A substrate-free layer, 0.67 nm thick, parallel to the (110) plane of Mo (Im-3m) (3 layers of atoms, upper face decorated with ordered chlorine adatoms (7.1 nm⁻²), J ∥ [1-1-1], T = 300 K, decomposed by projected weight in spheres around the atoms) was studied in DFT-r2SCAN (remark: the adsorbed atoms are so close that they probably repel and overlap), where its G_ads/G_total (ballistic, adsorbed Cl) equals 2.2 %, its fraction of the ballistic conductance carried by layer 1 from the top equals 35.9 %, its fraction of the ballistic conductance carried by layer 2 from the top equals 20.7 % and its fraction of the ballistic conductance carried by layer 3 from the top equals 41.3 %. Within HISS, an N vacancy near the interface of pseudomorphic Al0.25Ga0.75N on GaN(0001) (1.6 Å into the GaN from interface 1, the Ga face, (0001), of GaN against Al0.25Ga0.75N) (remark: one site in one model; a metastable level in HSE06; the same calculation in HSE06 missed its lab check) is found to have an Et − Ev (+3/+2), GaN of 0.92 eV and an Et − Ev (+2/+1), GaN of 0.86 eV. B on Si's site at the perfect 60° dislocation in Si (Fd-3m) (Burgers vector 1/2⟨110⟩, line along ⟨110⟩, glide plane (111), core structure: glide set, with a 5/7 ring and its core atoms paired along the line, one defect per 15.4 Å of line) was studied in DFT-r2SCAN, where its nearest-neighbor distance of B at the dislocation core, charge state -1 equals 2 Å, its Löwdin Q(B), core site, charge state -1 equals -0.83 e, its distance of the lowest-energy site from the dislocation core centre, charge state -1 equals 2.9 Å and its excess Voronoi volume of its most stable site in the clean dislocation core, for charge state -1 equals -7.7 %. Within HSE06 on r²SCAN geometries, a Zn atom (bonded to 4 O at 1.89 to 2.02 Å) in low-density a-InGaZnO4 (ρ = 5.24 g/cm³) (pristine, quenched model 4) (remark: such values missed their lab check; a learned potential made the glass; the sign means little, as η is near 1) is found to have a ⁶⁷Zn quadrupole coupling constant (C_Q) of 20.3 MHz.